At the DFT-PBE level, a (100)-oriented Sn3Ge2 surface [P4/mbm] (8.0-Å-thick slab) shows an average nearest-neighbor distance of 2.842 Å, an extent of the slab's atomic coordinates along the surface normal of 6.651 Å and a shortest interatomic distance of 2.752 Å. According to DFT-PBEsol, a (110)-oriented magnesium metavanadate surface [C2/m] (13.0-Å-thick slab) has an average nearest-neighbor distance of 1.724 Å, an extent of the slab's atomic coordinates along the surface normal of 12.26 Å and a shortest interatomic distance of 1.627 Å. At the DFT-PBEsol level, the (11-20) surface of InAl3N4 [P3m1] (8.0 Å film) shows an average nearest-neighbor distance of 1.879 Å, an extent of the slab's atomic coordinates along the surface normal of 7.094 Å and a shortest interatomic distance of 1.779 Å. At the DFT-PBEsol level, the (100) surface of NbAs [I41md] (5.2 Å film) shows an average nearest-neighbor distance of 2.550 Å, an extent of the slab's atomic coordinates along the surface normal of 3.651 Å and a shortest interatomic distance of 2.447 Å. According to DFT-PBEsol, a (100)-oriented titanium(IV) oxide-B surface (5.8-Å-thick slab) has an average nearest-neighbor distance of 1.843 Å, an extent of the slab's atomic coordinates along the surface normal of 5.759 Å and a shortest interatomic distance of 1.734 Å. According to DFT-PBEsol, a (10-10)-oriented tin(IV) oxide surface [P3_121] (7.6-Å-thick slab) has an average nearest-neighbor distance of 1.965 Å, an extent of the slab's atomic coordinates along the surface normal of 5.672 Å and a shortest interatomic distance of 1.917 Å. At the PBE+D3(BJ) level, an ultrathin sheet of Hg2GeO4 [Fddd] (2-layer slab) shows an average nearest-neighbor distance of 1.858 Å, a geometric thickness (center to center of the outermost atoms) of 5.135 Å and a mean interlayer distance of 3.171 Å. At the DFT-PBE level, the (0001) surface of ilmenite NiTiO3 [R-3] (9.2 Å film) shows an average nearest-neighbor distance of 1.873 Å, an extent of the slab's atomic coordinates along the surface normal of 7.837 Å and a shortest interatomic distance of 1.836 Å.